* bare Ru(0001), reaction [C6H6N]* + Ru(PhEt)(Et-chd) → [C6H6N]Ru(PhEt)* + Et-chd (Ru(PhEt)(Et-chd) = (1-ethyl-1,4-cyclohexadiene)(ethylbenzene)ruthenium) at a full inhibitor layer of aniline (bound by aniline → C6H6N* + ½ H2; 1.9 per nm²), less one molecule per cell,, 1.57 nm² cell: r2SCAN+rVV10 (remark: not checked against measurements) reaction energy from the separated reactants to the separated products -1.50 eV
* [Pt(NH3)3(H2O)]²⁺ dissolved in water, square-planar coordination, spin singlet: B3LYP-D4/C-PCM with no outer waters highest harmonic frequency 3778 1/cm
* T-phase (P42/nmc) Hf0.5Zr0.5O2 (110) film with 6 layers of metal ions and vacuum on both sides, orientation given in the axes of a 3.6 × 3.6 × 5.2 Å cell, Hf planes alternating with Zr planes, 1 HCl per surface, in-plane cell area 26 Å²: r2SCAN+rVV10 (remark: the same calculation in HSE06 missed its lab check; it may have no barrier to the lower form; sensitive to the arrangement of H; only metastable; the k-mesh can miss a band edge) ionization energy from the bulk VBM averaged over both surfaces 7.78 eV
* clean (110)-oriented GaP surface, reaction Mg(C5H5)2(g) → MgC5H5* + C5H5* (dissociative adsorption; MgC5H5 goes to the Ga atom and C5H5 to the P atom) at two top atoms that surface each other across a trough (bare Ga and bare P), cell cross-section 1.25 nm² parallel to the surface: RPBE//r2SCAN+rVV10 (remark: not checked against measurements) E_ads of the unreacted molecule (negative = bound) 0.28 eV, reaction energy relative to the separated reactants 1.60 eV
* intermediate in the aqueous cleavage of the Zr-N bond of ZrF3-NHZr(OH)3 (a cluster model of the oxidised surface of a nitride of Zr) by HF with H3O⁺, 3 further explicit waters, etchant at 1 mol/L, its parts already together, a path on which the metal first binds the new group; at this point: with the bond whole and a new group other than water on the metal: B3LYP-D4/C-PCM interatomic distance r(Zr-N) for the bond to the departing group 2.308 angstrom, new Zr–O bond length 2.267 angstrom, new bond–leaving group bond angle 93 °
* the gas-phase dissociative electron attachment e⁻ + TaO2Cl → TaO2 + Cl⁻: PBE0-D3(BJ)//ωB97X-D3(BJ) (remark: not checked against measurements) 0 K thermochemical limit for the reaction 0.99 eV
* a-InGaZnO (In:Ga:Zn = 1:1:4), In atom (neighbours O at 2.11, 2.18, 2.21, 2.21, 2.22 and 2.53 Å; nearest metal Zn at 2.91 Å; 3.64 Å from the defect) at an O vacancy holding one H (charge 0; as H on metal; the missing O was bonded to 2 In and 2 Zn; nearest metals In at 1.9 Å, In at 2.2 Å, Zn at 2.3 Å, Zn at 2.5 Å and In at 3.5 Å): DFT (r2SCAN) (remark: a learned potential made the glass; it may ionize in a larger cell; this form is never the stable one in HSE06) spin-up minus spin-down s-electron count in the atomic PAW sphere 0.001 electrons, p-projected spin density integrated over the atomic PAW sphere 0.001 electrons, d-orbital spin population in the atom's PAW sphere 0.000 electrons
* copper (space group Fm-3m), under uniaxial tension along [221], all other stress components relaxed: RPBE σ_true (tension, ε = 10%) 3.79 GPa
* amorphous sp²-bonded BN, one NH3 molecule, at one cell's bottleneck, in a ring of 9 B and 9 N atoms, centred 2.48 Å from the nearest atom of the undisturbed glass, closest contact H to N 1.96 Å: PBE0-D3(BJ) on r2SCAN+rVV10 geometries (remark: not checked against measurements; the glass is a bond-switching model; for the intact gas, which may also react with the glass; the barrier is only a lower bound for its path; one of the path's saddles is unconfirmed, so the barrier may be too low; a lower path may be missing) percolation barrier for permeation through the glass, measured from the free gas 0.54 eV
* gallium zinc oxide (amorphous, 5 Ga per 1 Zn), Ga atom (bonded to 5 O; 3.53 Å from the defect) at an O vacancy holding one H (charge +1; as H on metal; the missing O was bonded to 3 Ga; nearest metals Ga at 2.0 Å, Ga at 2.4 Å, Ga at 2.5 Å, Ga at 3.1 Å and Zn at 3.5 Å): LAK on r2SCAN geometries (remark: such values missed their lab check; a learned potential made the glass; the sign means little, as η is near 1) ⁷¹Ga quadrupole coupling C_Q (eQV_zz/h) 8.9 MHz
* reaction Sc(MeCp)* → Sc* + (MeCp)* on Al/Sc-terminated Al3Sc(111): optB88-vdW//rev-vdW-DF2 (remark: the same calculation in rev-vdW-DF2 missed its lab check; a much lower path may exist; DFT didn't follow the whole path) forward barrier E_a,fwd, referenced to the adsorbed reactant 2.04 eV
* gallium zinc oxide (amorphous, 1 Ga per 2 Zn), O atom (bonded to 1 Ga and 2 Zn; 3.13 Å from the defect) at interstitial H (charge -1; as a hydroxyl; nearest metals Zn at 2.4 Å, Ga at 2.5 Å, Zn at 2.5 Å, Zn at 2.5 Å and Ga at 3.0 Å): DFT (r2SCAN) (remark: such values missed their lab check; a learned potential made the glass; metals trap two of the electrons, and in HSE06 such forms are almost never as stable as charge +1; the sign means little, as η is near 1) ¹⁷O QCC (C_Q) -4.38 MHz, quadrupole asymmetry parameter η 0.99
* gas-phase reaction HfCpCl3 + SiF(OH)(OSiH3)2 → Hf(OSiF(OSiH3)2)CpCl2 + HCl, second reactant: a molecular model of a silanol beside a fluoride; surface modeled: silica: ωB97X-D3(BJ) ΔS of reaction at 1 bar and 298 K -60.2 J/(mol K), zero-point vibrational energy contribution to the heat of reaction -8.9 kJ/mol
* missing O atom near the SiO2-on-Si3N4 interface, at a depth of 0.4 Å in amorphous Si3N4 from interface 2, 2-fold coordinated by Si: hybrid DFT (HSE06) (remark: one site in one model; a metastable level; this method missed its lab check; includes rebonding) ε_vert(+2→+1) − E_VBM(a-Si3N4) 3.53 eV, ionic relaxation energy in charge state +1 after a vertical transition from charge state +2 2.36 eV, ΔQ (+2/+1) 7.1 amu^½ Å
* extra magnesium atom in organosilicate glass (SiCOH) in which every Si bears one methyl group, ensemble mean over amorphous models, lowest-energy site in each: DD-PBE0 on r2SCAN geometries (remark: not checked against measurements; the glass is a bond-switching model) transition level (2+/0) above E_v 5.36 eV
* β-silicon nitride, point defect O_i, spin state with total moment 0 μB for defect charge 0 and 1 μB for defect charge -1: DFT (r2SCAN) (remark: one charge is never the lowest (negative U)) ΔQ (0/-1) 2.51 amu^½ Å, largest atomic displacement between the 0 and -1 charge states 0.43 angstrom